Simulation summary

At the r2SCAN+rVV10 level, a Hf atom (in C6H18HfN3; bonded to 3 N, and to 2 N of the surface) of the adsorbed product of the step N-H* + HfCp(NMe2)3 → N-Hf(NMe2)3* + CpH on (0001) face of beta-Si3N4 bearing 6.0 NH2 and 6.0 NH species per square nanometre (surface coverage 0.67 nm⁻²) (remark: the product may have lower forms) shows a length of the shortest hafnium–nitrogen bond of 2.06 angstrom, a longest Hf–N bond length of 2.12 angstrom, a closest Hf–N contact distance to the surface of 2.12 angstrom, a longest adsorbate–surface Hf–N bond of 2.62 angstrom and a z − z(top heavy atom of the adsorbate-free surface) of 1.6 angstrom.
According to r2SCAN with HSE06 band edges, interstitial Ti in fluorite CaF2 (remark: a lower state may be missing; the guest may have taken a host atom's site; an unsure finite-size correction) has a ZPL position for electron capture by a center of charge +3 of 5.71 eV, a relaxation energy E_rel (electron capture, initial charge +3) of 2.59 eV and a full width at half maximum of the emission band at 300 K for electron capture at charge +3 of 0.92 eV.
According to PBE0-D3(BJ), the gas-phase reaction Ti(NCO)(OMe)3 → Ti(OMe)3 + NCO has a d(Ti-N) to the leaving ligand in the reactant of 1.926 angstrom, a total Wiberg-Mayer bond order to the leaving ligand of 0.73, a relaxed force constant of the breaking bond of 287 N/m, a q_Bader(leaving ligand) in the reactant of -0.69 e and an electronic dissociation energy to unrelaxed fragments of 478 kJ mol⁻¹.
At the r2SCAN-D4//ωB97X-D3(BJ) level, the gas-phase abstraction Si(CH3)3(N(CH3)2) + H → Si(CH2)(CH3)2(N(CH3)2) + H2 (remark: the same calculation in ωB97M-V missed its lab check on activation energies) shows an activation enthalpy ΔH‡ at 298 K for the doublet pathway from isolated reactants of 4.6 kJ mol⁻¹.
According to PBEsol + transition-state theory with r2SCAN vibrations, Al2Ti (#65) (0.2 atomic percent excess aluminum, in the setting with a shorter than b) (remark: the same calculation in r2SCAN missed its lab check on diffusion in compounds; a lower path may exist) has an Arrhenius activation energy of the a-axis net-transport diffusion coefficient (not the tracer one) of Ti at 300 °C of 2.91 eV, a base-10 logarithm of the net-transport diffusion coefficient of titanium along [100], as distinct from its tracer value, in cm²/s at 100 °C of -42.4, a base-10 logarithm of the net-transport diffusion coefficient of titanium along [100], as distinct from its tracer value, in cm²/s at 300 °C of -28.9 and a base-10 logarithm of the net-transport diffusion coefficient of titanium along [100], as distinct from its tracer value, in cm²/s at 400 °C of -25.1.
At the PBEsol level, monoclinic (P21/c) HfO2 with Mo on 12.5% of the cation sites and compensating vacancies on 6.25% of the cation sites (stress-free, one quasi-random Hf26Mo4O64 cell) (remark: not checked against measurements) shows a relative energy with respect to the ferroelectric Pca2_1 phase of -58.6 meV per formula unit.
According to r2SCAN, an In atom (with a share of the trapped electrons; neighbours O at 2.06, 2.18, 2.21 and 2.35 Å; nearest metal In at 2.77 Å; 3.78 Å from the defect) at interstitial H (charge -1; as a hydroxyl; nearest metals Ga at 2.3 Å, Ga at 2.5 Å, In at 2.7 Å, Ga at 2.9 Å and In at 3.1 Å) in amorphous In-Ga mixed oxide with a molar In-to-Ga ratio of 1:2 (remark: not checked against measurements; a learned potential made the glass; metals trap two of the electrons, and in HSE06 such forms are almost never as stable as charge +1; without the cell's charged background, about 0.2 eV higher per unit of positive charge; with the core hole its sign may differ) has an initial-state indium 1s core-electron binding energy minus its mean value in the film without defects of 0.12 eV and an initial-state indium 1s core-electron binding energy minus that of the same atom without the defect of 0.23 eV.
According to ωB97M(2)//PBE0-D3(BJ), the gas-phase reaction AlMe2(NMe2) → AlMe(NMe2) + Me (remark: not checked against measurements) has a bond strength as the dissociation enthalpy at T = 298 K of 354.4 kJ mol⁻¹.
At the r2SCAN+rVV10 level, wurtzite GaN with Sc on 33.3% of the cation sites ((0001) film at +1% biaxial strain, one quasi-random Ga32Sc16N48 cell, uniform polarization reversal through the layered hexagonal structure) shows a volume per cation site (TS) of 22.86 Å^3, a transition-state c/a ratio of 1.427 and a calculated band gap (at the transition state) of 2.4 eV.
At the RPBE//rev-vdW-DF2 level, the surface reaction CpH(ads) → Cp(ads) + H(ads) on Al3Sc(111) with Al/Sc termination shows an activation barrier relative to the adsorbed reactant of 0.42 eV and an energy of the activated complex relative to the reactant in the gas phase of 0.30 eV.
According to transition-state theory on optB88-vdW//r2SCAN+rVV10, the reaction O-H* + AlEt3 → O-AlEt2* + C2H6 (AlEt3 = triethylaluminium) at a full inhibitor layer of (dimethylamino)trimethylsilane (bound by SiMe3(NMe2) + H* → SiC3H9* + C2H7N; 0.7 per nm²) on methylated amorphous SiO2 (a model of SiOCH), with 2.8 Si-CH3 and 1.4 OH per nm² (1.45 nm² cell, gas at 10 Pa) (remark: not checked against measurements; one patch of a glass that a learned potential made; the slab may have a lower form; with estimated vibrations) has an Arrhenius activation energy for reaction from the adsorbed state (250 °C) of 1.31 eV, a common logarithm of the forward reaction rate coefficient (per second, from the adsorbed state) at 250 °C of 0.5, a log k_b (base 10, backward reaction, s⁻¹) at 250 °C of -9.5, an Arrhenius activation energy for desorption of the gaseous product at 250 °C of 0.35 eV, a log10 of the desorption rate constant of the gaseous product in s⁻¹ at 250 °C of 11.5 and a log10 of the fraction of impinging molecules that react at 250 °C of -10.6.
According to rev-vdW-DF2, dissociation of adsorbed cyclo[C(CH2CH3)CH2CH2CH2CHCH] into cyclo[C(CH2CH3)CH2CH2CHCHCH]* and H* on Ru(10-15) (remark: this method missed its lab check) has an activation barrier relative to the adsorbed reactant of 0.35 eV.
According to PBEsol + Landauer transport, the Σ25 (430)[001] symmetric tilt grain boundary in fluorite NiSi2 (remark: the same calculation in r2SCAN missed its lab check on pure metals' clean boundaries; the boundary changed form in its last relaxation) has an area-normalized resistance of 2.40 fΩ m², a mean electron reflectivity of 58.0 % and a Landauer conductance per unit cross-sectional area of 0.2418 ×10¹⁵ S/m².
According to DD-r2SCAN, Ru on a lattice site in Ge (most stable geometry for each charge state) has an isotropic elastic dipole in charge state 0 (positive for lattice expansion) of -1.9 eV.
According to r2SCAN+rVV10, the reaction Si-CH3 + HF → Si-F + CH4 of one molecule with one Si-CH3 bond in hydrogenated amorphous silicon carbide (SiC:H) with 42% H (modelled as Si40C44H60) (at one 1.86 Å bond picked as typical, with the attacked Si bonded to 4 C, and the leaving C to 3 H and 1 Si at angles of 107°, 113° and 114° to the bond, with the molecule beside it, before it reacts) (remark: the glass is a bond-switching model) has a Si···C separation of the attacked centre and the leaving atom of 1.86 angstrom, a Si–F distance (attacked atom to the molecule's F) of 4.50 angstrom, a F–H distance (F from the molecule, H the transferred atom) of 0.96 angstrom and a separation between the departing carbon and the hydrogen being transferred of 2.83 angstrom.
According to ωB97M-V//ωB97X-D3(BJ), the gas-phase dissociation SbH2(NH2) → SbH2 + NH2 (remark: not checked against measurements) has a D_0 of 2.53 eV.